When MoSe in R-3m is calculated with the learned potential PET-MAD, at its own relaxed structure and not DFT's, the volume in a learned potential, at its own relaxed structure is 19.39 Å³ per atom, the formation energy in a learned potential, at its own relaxed structures is -0.189 eV per atom and the energy above rivals in a learned potential, at its own relaxed structures is 377 meV per atom. As measured, Mo6Se6 (phase not stated) has a formation enthalpy of -478.4 kJ/mol (298 K, fluorine combustion calorimetry).